Computed values

crystal	symmetry	system	method	bulk modulus [GPa]	measured
ordered Mn2Pd4Mg0.5Zn0.5Bi	C2/m, No. 12	-	r²SCAN	113	-
famatinite-type In0.75Ga0.25As	-	-	PBEsol	59	-
Mg4Hg4S7Se	P3m1	-	PET-OMat-S+D3(BJ) (machine-learned potential)	56	-
Y3GaSe2	C2/m, No. 12	-	PET-OMat-S (machine-learned potential)	61	-
ScRuIn5	P4/mmm, No. 123	-	PET-OMat-S (machine-learned potential)	74	-
ordered In0.5Ga0.5Se	P3m1, No. 156	-	HSE06+D3	19	-
Co5CuAl4	P4/mmm	-	PET-OMat-S (machine-learned potential)	174	-
Mg2ZrAu	I4/mmm	on the lattice of Mg2ZrCu	PBEsol	101	-
LaZn3O4	Pm-3n, No. 223	-	PBEsol	141	-
LaCuO2	P63/mmc, No. 194	-	PBEsol	111	LaCuO2 (delafossite, rhombohedral, R-3m): bulk modulus 154 GPa (powder, high-pressure XRD)
CsRbZnH4	Cmcm, No. 63	-	r²SCAN	16	-
ordered Ge0.5Sn0.5Te	P4/mmm, No. 123	-	LDA	55	-